Q: What does non-SCC DFTB+LJ (tight binding) give for triclinic C₁₈H₁₂N₄ (P-1) (remark: doubtful)?
A: The electron effective mass m* is 6.83 m_0.

Q: What does LAK give for Al4As3Sb (R3m) (-1% uniaxial strain along [0001])?
A: The electron effective mass m* is 0.35 m_0.

Task: estimate the DFT-HSE06 result for tetragonal magnesium silver aluminum telluride (Mg₂AgAlTe₄) (I-42m) ((100)-plane biaxial strain: -1.5%, cell clamped out of plane).
Answer: electron effective mass m* 0.17 m_0

Q: What does HSE06+D3 give for monoclinic SnGeS₂Se₂ (Cm) ((100)-plane biaxial strain: -1%) (remark: doubtful)?
A: The electron effective mass m* is 0.41 m_0.

Q: What does DFT-r2SCAN give for orthorhombic Pb₅Se₂S₂Te (Immm) (remark: doubtful)?
A: The electron effective mass m* is 0.18 m_0.

Task: estimate the DFT-PBEsol result for tetragonal strontium hafnium zirconium oxide (Sr₃HfZrO₇) (I4mm).
Answer: electron effective mass m* 0.52 m_0

Q: What does r²SCAN+D3(BJ)-ATM give for 4H-GeC (P63mc) (-1.5% uniaxial strain along [0001]) (remark: doubtful: the result may have an error that comes from the set-up or the analysis)?
A: The electron effective mass m* is 0.38 m_0.

Q: What does DFT-PBEsol give for orthorhombic Ca₄ZnTe₄S (Immm)?
A: The electron effective mass m* is 0.89 m_0.